Compound; Symmetry; Case; Functional; Remark; Result
vitreous La2Si2O7; -; one Ne atom, guest in the most stable position of one cell, its centre 2.91 Å from the nearest atom of the empty glass, nearest guest–host pair Ne–O at 2.92 Å; PBE0-D3(BJ) on r2SCAN+rVV10 geometries; "not checked against measurements; a learned potential made the glass; a structure isn't fully relaxed"; insertion energy (from the gas phase, negative when bound) -0.07 eV
TaSi2; P6222; interstitial Cl, most stable site, Cl next to 6 Si and 2 Ta, host Si displaced off the lattice sites, Cl taken from Cl2 gas; r2SCAN; not checked against measurements; "heat of solution without zero-point correction 6.69 eV; dissolution energy including zero-point vibrational energy 6.72 eV"
Re; P6_3/mmc, No. 194; substitutional Ca atom; RPBE on r2SCAN geometries; "not checked against measurements; may not be converged with the cell's size"; dissolution energy of Ca, referenced to bulk Ca 4.11 eV
PtAl2; Fm-3m, No. 225; Zr-on-Al substitution; RPBE on r2SCAN geometries; not checked against measurements; solution energy of Zr relative to bulk Zr and bulk Al 0.45 eV
ScAl; Pm-3m; K on Al's site, rich limits set by the pure elements or spontaneous vacancies, ignoring other compounds; optB86b-vdW on r2SCAN geometries; not checked against measurements; "solution energy of K under Sc-rich conditions, relative to bulk K 3.23 eV; solution energy of K under Al-rich conditions, relative to bulk K 4.18 eV"
HfN; Fm-3m, No. 225; Bi-on-Hf substitution; optB86b-vdW on r2SCAN geometries; not checked against measurements; solution energy of Bi relative to bulk Bi and bulk Hf 7.63 eV
vitreous TiSi2O6; -; one CO molecule, guest in the most stable position of one cell, its centre 2.92 Å from the nearest atom of the empty glass, nearest guest–host pair C–Ti at 2.50 Å; r2SCAN on r2SCAN+rVV10 geometries; "not checked against measurements; a learned potential made the glass; bonds of the glass change"; insertion energy (from the gas phase, negative when bound) -0.15 eV
TiTaN2; I41/amd; interstitial Ge, an ordered alloy; r2SCAN; "not checked against measurements; it pushes an atom of N off its site"; dissolution energy of Ge, referenced to bulk Ge 8.97 eV
HfC; Fm-3m; Pd on Hf's site; r2SCAN; not checked against measurements; solution energy of Pd relative to bulk Pd and bulk Hf 5.63 eV
Ti2AlN; P6_3/mmc, No. 194; oxygen trapped by the aluminum vacancy, relative to the defect-free crystal, O adjacent to 3 Ti, H2O as O source and H2 as by-product, pure Al as reservoir for the removed Al; RPBE on rescaled r2SCAN geometries; not checked against measurements; "heat of solution without zero-point correction 1.54 eV; E_sol incl. r2SCAN ZPE 1.33 eV"
Ta; P4_2/mnm, No. 136; Ir interstitial; r2SCAN; not checked against measurements; dissolution energy of Ir, referenced to bulk Ir 1.54 eV
Ta2AlC; P6_3/mmc, No. 194; Ge-on-Al substitution; r2SCAN; not checked against measurements; solution energy of Ge relative to bulk Ge and bulk Al 0.47 eV